First-principles data

crystal; symmetry; system; theory; remark; result; expt.
ZrS3; -; sheet; DFT-PBEsol; -; CBM depth below vacuum 4.94 eV; -
Ba2LaAg6; -; (10-10)-oriented film, approximately 7 Å in thickness, {11-20}-oriented in the parent hexagonal frame, cadmium in place of the outermost silver; DFT (LDA); doubtful; density of states within about 0.2 eV of the Fermi energy 0.940 states/eV per atom; -
TiSnSe2Te2; P2/m; neutral Se vacancy, 24-atom cell; r2SCAN+D3(BJ); -; density of states within about 0.4 eV of the Fermi energy 0.372 states/eV per atom; -
Pd4Ni; I4/mmm; (101) surface, 8.1 Å thick film; DFT-PBEsol; -; workfunction 4.86 eV; -
CaRuCuSi2; I-4m2; (100) surface, 6.0 Å film; N12; -; workfunction 3.67 eV; -
FrZnBi; P-6m2; (11-20) surface, 7.0 Å thick film; DFT-PBEsol; -; CBM depth below vacuum 2.92 eV; -
RbNaSe; P4/nmm; (100) surface, 7.2 Å thick film; HSEsol; -; CBM depth below vacuum 2.00 eV; -
cubic pyrochlore Ca2Nb2O7; -; O-site C (CO) (next to 4 Ca), 1 of 28 replaced; DFT-r2SCAN; -; "calculated widest DOS gap near the Fermi level E_F 0.752 eV; calculated HOMO-LUMO gap 0.000 eV"; undoped Ca2Nb2O7 (phase not stated): band gap = 4.3 eV (powder)
KIrS2; P-3m1; (11-20) surface, 7.3 Å thick film; DFT-PBEsol; -; surface energy 0.94 J/m^2; -
PbCd2SeTe2; Cm; (010) surface, 11.3 Å thick film; DFT-PBEsol; -; ionization energy 4.95 eV; -
Ba4S3O; P-43m; -; BEEF-vdW; -; "transverse elastic wave velocity in the polycrystal 1.179 km s⁻¹; Debye temperature from elastic constants 117.6 K"; -
Y4FeZn3; P4/mmm; Mg substituting for Zn (14-fold site), 1 in 12; DFT-r2SCAN; -; electron spin polarization in an energy window around E_F -17.17 %; -
Sc2SnN; P63/mmc; (11-20) surface, 8.2 Å thick film; MS-B86bl; -; density of states within about 0.2 eV of the Fermi energy 0.593 states/eV per atom; -
Zr2Ta2MoC5; C2/m; -; r2SCAN+SOC; -; density of states within about 0.4 eV of the Fermi energy 0.276 states/eV per atom; -
InNiGe; F-43m; -; DFT-r2SCAN; -; formation enthalpy -0.13 eV/atom; -
InSnBi; P3m1; -; SOGGA11; -; density of states within about 0.4 eV of the Fermi energy 0.479 states/eV per atom; -
CdZnTe2; C2; Ag substituting for Cd (site 2 of 3), 1 in 9; SG4; -; substitutional energy 1.11 eV; -
La5InSc2O12; P1; -; DFT-r2SCAN; -; formation enthalpy -3.52 eV/atom; -
ordered ScSe0.5S0.5; P63/mmc; Se-site Br (BrSe), 1 of 8 replaced; DFT-HSE06; -; density of states within about 0.4 eV of the Fermi energy 0.330 states/eV per atom; -
AuGeAs2; I-42d; Au-site Ga (GaAu), 1 of 8 replaced; DFT-PBEsol; -; substitutional energy -0.91 eV; -
RuAl8; I4/mmm; (110) surface, 11.9 Å thick film; HSE12s; -; workfunction 4.66 eV; -
K5PdO2Br; P4/mmm; Ca substituting for K (10-fold site), 1 in 20; SevenNet-l3i5 (machine-learned potential); -; substitutional energy -0.43 eV; -
ordered Zr0.5Ti0.5Se2; P2/m; Ti-site Mg (MgTi), 1 of 4 replaced; DFT-HSE06; doubtful: it includes the strain energy of another functional's geometry; substitutional energy 2.66 eV; -
LaCuGa; P31m; neutral H in an interstitial position (H_{i}), 27-atom supercell, referenced to the pure elements; DFT-r2SCAN; -; defect formation energy -0.48 eV; -
Ba2In2O5; C2/c; In-site Pb (PbIn), 1 of 8 replaced; PET-OMat-S (machine-learned potential); -; substitutional energy 1.57 eV; -
Hf4MoPd; P4/mmm; (110) surface, 11.7 Å thick film; DFT-PBEsol; -; workfunction 4.27 eV; -
Fe3Ni; R-3m; (0001) surface, 4.0 Å thick film; DFT-HSE06; -; "density of states within about 0.2 eV of the Fermi energy 0.301 states/eV per atom; electron spin polarization in an energy window around E_F -28.24 %; maximum spin magnetic moment on a single atom 3.190 Bohr magnetons"; -
NaMnBi; P4/nmm; Bi-site As (AsBi), 1 of 8 replaced; DFT-r2SCAN; -; substitutional energy -0.82 eV; -
Mg2Zn3S5; I-4m2; (100) surface, 5.8 Å film; DFT-PBEsol; -; CBM depth below vacuum 3.58 eV; -
Co3NiP4; Pm; neutral Ni vacancy, 32-atom cell; DFT-r2SCAN; -; "mean outward NN displacement Δr around the defect -0.064 Å; largest atomic shift in the host crystal 0.200 Å"; -
FrAlGe; P4/nmm; Si substituting for Ge, 1 in 8; DFT-HSE06; doubtful; density of states within about 0.4 eV of the Fermi energy 0.099 states/eV per atom; -
thortveitite-type Sc2Ge2O7; -; Ge-site vanadium, 1 of 6 replaced; DFT-HSE06; -; "cell parameter a 6.493 Å; lattice parameter b 8.761 Å; unit-cell edge length c 4.941 Å; avg. dopant–NN distance (4 neighbors) 1.793 Å; relative change in mean atomic volume 0.186 %"; -